{"formula": "amorphous-phase Ga2O3", "case": "Ga atom (neighbours O at 1.80, 1.82, 1.83 and 1.85 Å; nearest metal Ga at 3.00 Å; 4.55 Å from the defect) at an O vacancy holding one H (charge 0; as H on metal; the missing O was bonded to 3 Ga; nearest metals Ga at 1.6 Å, Ga at 1.8 Å, Ga at 2.3 Å, Ga at 3.3 Å and Ga at 3.7 Å)", "xc": "LAK on r2SCAN geometries", "remark": "not checked against measurements; a learned potential made the glass; the isotropic part lacks core polarization; this form is never the stable one in HSE06", "isotropic ⁶⁹Ga hyperfine coupling [MHz]": 100, "principal ⁶⁹Ga hyperfine value (smallest in size) [MHz]": 96.0, "principal ⁶⁹Ga hyperfine value (middle in size) [MHz]": 97.0, "principal ⁶⁹Ga hyperfine value (largest in size) [MHz]": 108}
{"formula": "amorphous InGaZnO4 of low density (5.24 g/cm³)", "case": "Ga atom (neighbours O at 1.82, 1.83 and 1.92 Å; nearest metal Zn at 2.85 Å; 1.75 Å from the defect) with the most spin in its sphere at an O vacancy holding one H (charge 0; as H on metal; the missing O was bonded to 1 In, 1 Ga and 1 Zn; nearest metals In at 1.5 Å, Ga at 1.8 Å, Zn at 2.2 Å, Zn at 3.4 Å and Zn at 3.5 Å)", "xc": "DFT-r2SCAN", "remark": "not checked against measurements; a learned potential made the glass; this method's Ga and In couplings were 30 to 70% too small in two measured radicals; the isotropic part lacks core polarization; this form is never the stable one in HSE06", "isotropic ⁶⁹Ga hyperfine coupling [MHz]": 1392, "principal ⁶⁹Ga hyperfine value (smallest in size) [MHz]": 1339, "principal ⁶⁹Ga hyperfine value (middle in size) [MHz]": 1344, "principal ⁶⁹Ga hyperfine value (largest in size) [MHz]": 1495}
{"formula": "a-InGaO (In:Ga = 1:5)", "case": "Ga atom (neighbours O at 1.87, 1.87, 2.07 and 2.12 Å; nearest metal Ga at 2.97 Å; 3.71 Å from the defect) with the most spin in its sphere at an O vacancy holding one H (charge 0; as H on metal; the missing O was bonded to 1 In and 2 Ga; nearest metals Ga at 1.8 Å, Ga at 2.2 Å, In at 2.2 Å, Ga at 2.9 Å and Ga at 3.3 Å)", "xc": "LAK on r2SCAN geometries", "remark": "not checked against measurements; a learned potential made the glass; it may ionize in a larger cell; the isotropic part lacks core polarization; this form is never the stable one in HSE06", "isotropic ⁶⁹Ga hyperfine coupling [MHz]": 2957, "principal ⁶⁹Ga hyperfine value (smallest in size) [MHz]": 2883, "principal ⁶⁹Ga hyperfine value (middle in size) [MHz]": 2887, "principal ⁶⁹Ga hyperfine value (largest in size) [MHz]": 3099}
{"formula": "a-GaZnO (Ga:Zn = 5:1)", "case": "Ga atom (neighbours O at 1.79, 1.79 and 1.83 Å; nearest metal Ga at 2.73 Å; 1.98 Å from the defect) at an O vacancy with one H 2.2 Å away (charge 0; as H on metal; the missing O was bonded to 2 Ga and 1 Zn; the metals nearest to the vacant site are Ga at 1.8 Å, Ga at 2.0 Å, Zn at 2.4 Å, Ga at 3.1 Å and Ga at 3.1 Å)", "xc": "LAK on r2SCAN geometries", "remark": "not checked against measurements; a learned potential made the glass; the isotropic part lacks core polarization; this form is never the stable one in HSE06", "isotropic ⁶⁹Ga hyperfine coupling [MHz]": 495, "principal ⁶⁹Ga hyperfine value (smallest in size) [MHz]": 433, "principal ⁶⁹Ga hyperfine value (middle in size) [MHz]": 436, "principal ⁶⁹Ga hyperfine value (largest in size) [MHz]": 617}